Crystal & Case & Theory & Remark & Binding energy referenced to interstitial fluorine 7.5 Å inside the germanium (positive when bound, Fermi level at the germanium valence band edge) [eV] & Binding energy E$_B$ (reference: F interstitial 7.5 Å into the Ge, E$_F$ = (E$_C$ + E$_V$)/2 in Ge, positive means bound) [eV] & E$_b$ (relative to F_i at 7.5 Å depth in Ge, E$_F$ = E$_C$ of Ge, positive if bound) [eV] \\
\hline
Ge_db + F (site back-bonded to three Ge) near the interface of a GeO$_2$ film on a Ge(001) substrate & Ge side of interface 2, d = 1.4 Å & DFT-r2SCAN & one site in one model; the site was built around H, so may be tight; a lower structure may be missing; not checked against measurements & 1.50 & 1.24 & 0.97 \\